With r2SCAN, we obtain for an O atom (bonded to 1 In, 1 Ga and 1 Zn; 3.06 Å from the defect) at interstitial H (charge -1; as a hydroxyl; nearest metals Ga at 2.4 Å, Zn at 2.6 Å, In at 2.6 Å, Ga at 3.0 Å and Ga at 3.1 Å) in low-density a-InGaZnO4 (ρ = 4.75 g/cm³) (remark: not checked against measurements; a learned potential made the glass; metals trap two of the electrons, and in HSE06 such forms are almost never as stable as charge +1; includes a lasting rearrangement of the glass; without the cell's charged background, about 0.2 eV higher per unit of positive charge; with the core hole its sign may differ) an O 1s binding energy shift in the initial-state approximation, relative to the O mean in the pristine film of 0.05 eV and an initial-state oxygen 1s core-electron binding energy minus that of the same atom without the defect of -0.10 eV. Calculations on the CH3C(CH)O + O → CH3C(C)O + OH reaction with all species adsorbed on Cu(111) with harmonic transition-state theory on RPBE//rev-vdW-DF2 yield a 200 °C forward rate constant per site at unit coverages, log10(k/s⁻¹) of 0.9, a 300 °C forward rate constant per site at unit coverages, log10(k/s⁻¹) of 3.0, a 400 °C forward rate constant per site at unit coverages, log10(k/s⁻¹) of 4.5 and a log10 kb (s⁻¹ per site, unit coverages) at 300 °C of 4.9. Calculations on monoclinic (P21/c) ZrO2 with Y on 12.5% of the cation sites and compensating vacancies on 3.12% of the O sites, with the dopants filling adjacent cation planes in turn, normal to the polar phase's a axis (relaxed lattice, Zr28Y4O62 simulation cell) with r2SCAN+rVV10 yield a mass density ρ of 5.662 g cm⁻³ and an effective frequency of the polar phonons of 342 cm^-1. Calculations on magnesium- and silicon-codoped wurtzite AlN, with 8.33% and 8.33% of cation sites occupied, respectively ((0001) monodomain film, in-plane biaxial strain +3%, a single quasi-random Al40Mg4Si4N48 configuration) with r2SCAN+rVV10 (remark: this method missed its lab check) yield a d33,eff of a clamped film along the film normal of 7.86 pm/V. With r2SCAN+rVV10, we obtain for a C atom (bonded to H and 2 C, and to Ir of the surface; C-C 1.42 to 1.47 Å, C-surface Ir 2.30 Å; one of 2 alike) of intact adsorbed benzene on Ir(111) with a quarter monolayer of O adsorbed at fcc hollows in a (2×2) pattern (surface coverage 0.98 nm⁻²) (remark: a bond of the surface opens) a bond length d(C-H) of 1.09 Å and a height h above the top non-H atom of the adsorbate-free slab of 0.9 Å. With LAK on r2SCAN geometries, we obtain for In2O3 (Ia-3) with W on 3.12% of the In sites (9.5×10²⁰ cm⁻³) (periodic array of neutral dopants, site beside 6 O, at the undoped r2SCAN lattice, site symmetry 2, no spin-orbit coupling) (remark: not checked against measurements; another form is close in energy, and other methods may prefer it) a Fermi velocity relative to that of the undoped band, corrected for supercell zone folding of 0.96, a spectral weight retained by the unfolded band at EF of 96 %, a projection of the band onto W atoms at the Fermi surface of 1.6 % and a percentage contribution of the replaced atom to the undoped band at the Fermi level of 1.7 %. With ωB97M-V/C-PCM//B3LYP-D4, we obtain for Si–O bond cleavage in Si(OSiH3)F2-OSiH3 (a cluster model of SiO2) by HF2⁻ in aqueous solution (with 3 extra explicit water molecules and 1 M etchant, via an associative route) (remark: this method missed its lab check) a ΔGRC relative to isolated reactants (T = 25 °C) of 31.2 kJ mol⁻¹, a Gibbs free energy of the first intermediate (adduct) relative to the separated reactants at 25 °C of 6.6 kJ mol⁻¹, a ΔG(TS2) vs. separated reactants (Si–F formation, 3 H transfers, 25 °C) of 35.3 kJ mol⁻¹, a free energy of intermediate 2 (an adduct) with respect to the isolated reactants at 25 °C of -1.2 kJ mol⁻¹, an Int3 adduct free energy vs. free reactants (25 °C) of -0.9 kJ mol⁻¹ and a free energy of the third transition state (Si-O bond breaking) with respect to the isolated reactants at 25 °C of 10.1 kJ mol⁻¹. Calculations on Cl occupying the oxygen site in amorphous 1:3:2 In-Ga-Zn oxide (on the oxygen site formerly bound to gallium at 1.79 Å, zinc at 1.94 and 2.10 Å and indium at 2.41 Å) with DD-PBE0 (remark: a learned potential made the glass; not checked against measurements; one site in one model) yield an energy of reaction of ½Cl2 with the oxygen vacancy of charge 0 to give a filled site of charge +1 (Fermi level at the bottom of the conduction band, negative if energetically favourable) of 0.07 eV and an energy of reaction of ½Cl2 with the oxygen vacancy of charge +2 to give a filled site of charge +1 (Fermi level at the bottom of the conduction band, negative if energetically favourable) of -2.51 eV. With r2SCAN+rVV10, we obtain for wurtzite Al0.75Sc0.25N with 16.7% Ga on the cation sublattice ((0001) film, equibiaxial strain +2%, one SQS realization, cell contents Al28Sc12Ga8N48) (remark: not checked against measurements) a piezoelectrically stiffened longitudinal sound velocity along the c axis of 8.51 km/s. With r2SCAN, we obtain for an O atom (bonded to 3 In and 1 Ga; 3.85 Å from the defect) at interstitial H (charge -1; as H on metal; nearest metals In at 1.8 Å, In at 2.2 Å, In at 2.5 Å, In at 3.0 Å and In at 3.2 Å) in amorphous indium gallium oxide with an atomic In:Ga ratio of 2:1 (remark: such values missed their lab check; a learned potential made the glass; usually not the lowest form at this charge; includes a lasting rearrangement of the glass) a C_Q(¹⁷O) of -1.14 MHz and an asymmetry parameter of the nuclear quadrupole interaction of 0.33. With PBEsol, we obtain for an adsorbed titanium cluster of 5 atoms on clean TiN(100) (lowest-lying isomer found, unreacted with the support) (remark: the same calculation in r2SCAN+rVV10 missed its lab check) an energy gain per atom on clustering of isolated adatoms (positive if clustering is favorable) of 1.42 eV, an energy cost of splitting off one atom as an isolated adatom of 1.30 eV, an E_f/atom, referenced to the bulk metal of 0.95 eV, an average binding energy per atom of the supported cluster, free-atom reference (positive = bound) of 4.87 eV and a fragmentation energy, N → 3 + 2 atoms, both fragments adsorbed of 2.40 eV. With harmonic transition-state theory on RPBE//rev-vdW-DF2, we obtain for the reaction Rh(EtCp)(chd)* → Rh(cyclo[C(CHCH3)CHCHCHCH])(chd)* + H* on Rh(111) precovered with 10.2 H per nm² (1.57 nm² cell, chd: 1,3-cyclohexadiene) (remark: may be too fast, as any rise to the separated fragments isn't counted; the reactant is unbound in this method, so this means little) a log10(kf/s⁻¹) at 200 °C of 4.6, a log10(kf/s⁻¹) at 300 °C of 6.1 and a log10(kf/s⁻¹) at 400 °C of 7.1. With r2SCAN ΔSCF, we obtain for an O atom (of a hydroxyl; neighbours Zn at 2.09 Å (which has 4 O), In at 2.16 Å (6 O), Zn at 2.18 Å (6 O); H at 0.977 Å; 0.98 Å from the defect) at interstitial H (charge +1; as a hydroxyl; nearest metals Zn at 2.4 Å, Zn at 2.6 Å, In at 2.7 Å, In at 2.7 Å and In at 2.8 Å) in amorphous In-Ga-Zn-O (In:Ga:Zn = 2:2:1) (remark: a learned potential made the glass; without the cell's charged background, about 0.2 eV higher per unit of positive charge) an O 1s BE shift vs. mean O BE of the defect-free film of 1.58 eV. With r2SCAN-D4//ωB97X-D3(BJ), we obtain for dissociative electron capture by gaseous GeH2(PH3) to give GeH(PH3)⁻ and atomic hydrogen (remark: not checked against measurements; a ground state's spin is unsure) a minimum energy thermochemically required for the reaction at 0 K of 2.22 eV. Calculations on the gas-phase reaction SiH2I2 + NH3 → SiH2I(NH2) + HI with ωB97M-V//PBE0-D3(BJ) yield a reaction enthalpy ΔHr at T = 298 K of 13.2 kJ mol⁻¹, a ΔGr at 298 K and 1 bar of 12 kJ mol⁻¹, a ΔGr at 500 K and 1 bar of 11 kJ mol⁻¹ and a ΔGr at 700 K and 1 bar of 9 kJ mol⁻¹. With HSE06, we obtain for wurtzite AlN with B on 12.5% of the cation sites and La on 12.5% of the cation sites (stress-free, one quasi-random Al36B6La6N48 cell, single domain) (remark: not checked against measurements) an e33 of 1.64 C m⁻², an e31 of -0.23 C m⁻², an e15 of -0.67 C m⁻² and an effective thin-film piezoelectric coefficient e31,f of -0.86 C m⁻². Calculations on a Ga atom (neighbours O at 1.81, 1.81 and 1.86 Å; nearest metal Ga at 2.72 Å; 1.59 Å from the defect) at an O vacancy (charge +1; the missing O was bonded to 3 Ga; nearest metals Ga at 1.6 Å, Ga at 1.7 Å, Ga at 2.6 Å, Ga at 3.3 Å and Ga at 3.4 Å) in amorphous gallium zinc oxide with an atomic Ga:Zn ratio of 5:1 with LAK on r2SCAN geometries (remark: not checked against measurements; a learned potential made the glass; the structure isn't a minimum in HSE06; the isotropic part lacks core polarization; this form is never the stable one in HSE06) yield an a_iso for ⁶⁹Ga of 708 MHz, a principal value of A(⁶⁹Ga) with the smallest magnitude of 645 MHz, a ⁶⁹Ga hyperfine tensor eigenvalue of second-largest magnitude of 647 MHz and a ⁶⁹Ga hyperfine principal value (largest in magnitude) of 834 MHz. With ωB97X-D3(BJ), we obtain for the gas-phase oxidative addition RhCl(CO)2 + CH3OH → RhH(CH3O)Cl(CO)2 a Hirshfeld atomic charge on rhodium in reactant 1 of 0.27 e, a bond distance d(O–H) (reactant 2, reacting bond) of 0.96 Å, a Mayer bond order (MBO) of the reactive O–H bond in the second reactant of 0.98 and a Hirshfeld (stockholder) charge of oxygen in the second reactant of -0.26 e. Calculations on a Hf atom (in C8H25HfN4; bonded to 4 N, and to 2 O of the surface) of reacted Hf(NMe2)4 (turned into C8H25HfN4 (with H from the slab, on O and Ti)) on hydroxylated anatase TiO2(001) surface (4.7 terminal OH/nm²) (surface coverage 0.78 nm⁻²) with PBEsol ΔSCF on r2SCAN+rVV10 geometries (remark: its lab check passed, but had no case like this; the real surface's full reconstruction is left out; its calibration, in a metal, may not carry over; other products may be lower; less sure for a transition metal in a compound) yield an EB(Hf 4f7/2) (adsorbate-free surface E_vac = 0, calibrated to one experimental line) of 21.04 eV. Calculations on a surface Si atom (bonded to 3 Ge, and to Hf of the adsorbate; level with the adsorbate-free surface's top heavy atom) beside the adsorbed product of the step Si-H* + HfCl4 → Si-HfCl3* + HCl on H:Si0.5Ge0.5(100)-(2×1) with both atoms of every dimer singly H-terminated (surface coverage 0.82 nm⁻²) with r2SCAN+rVV10 (remark: one random arrangement of the alloy; the product may have lower forms) yield a Si-Ge bond length (min) of 2.40 Å, a maximum Si–Ge bond length of 2.47 Å and a bond length between surface Si and adsorbate Hf of 2.64 Å. With r2SCAN on r2SCAN+rVV10 geometries, we obtain for a surface Si atom (bonded to 3 Si, and to O of the adsorbate; level with the adsorbate-free surface's top heavy atom) beside reacted acetylacetone (enol) (turned into C5H9O2 (with H from the slab, on Si)) on Si(111), with one H on each top Si atom (coverage 0.87 per nm²) (remark: other products may be lower) a Si Bader charge (ground state) of 0.87 e and a Bader charge of Si with the core hole (hole charge included) of -0.33 e. With r2SCAN+rVV10, we obtain for a MgO/CaO superlattice (rock salt, (001) orientation) (period: 1 + 1 cation planes, stress: zero, space group: P4/mmm) (remark: not checked against measurements) a fractional contribution of oxygen to the valence band edge of 0.97, a fractional contribution of magnesium to the conduction band edge of 0.44, a fractional contribution of oxygen to the conduction band edge of 0.37 and a fractional contribution of calcium to the conduction band edge of 0.18. Calculations on graphene with an adsorbed Ir_3 cluster (most favorable lying-down configuration) with r2SCAN+rVV10 yield a closest Ir···Ir contact within the cluster of 2.26 Å, a distance to the nearest surface C atom of 2.16 Å, a net Bader charge of the cluster of 0.19 e, a Hirshfeld net spin population N↑ − N↓ of the cluster of 1.0 μ_B and a cluster–support adhesion energy, E_adh (gas-phase cluster fixed in the adsorbed geometry as reference, positive for binding) of 1.94 eV. Calculations on gaseous GaH3(C2H4) (name: (ethylene)trihydridogallium) with ωB97M-V//ωB97X-D3(BJ) yield a H 1s character of the orbital vacated on vertical ionization of 64 %, a Ga 4p character of the orbital vacated on vertical ionization of 27 %, a hole-orbital weight outside the occupied free-atom shells (vertical ionization) of 4 % and a root-mean-square (RMS) radius of the orbital from which the electron is removed in vertical ionization of 1.8 Å.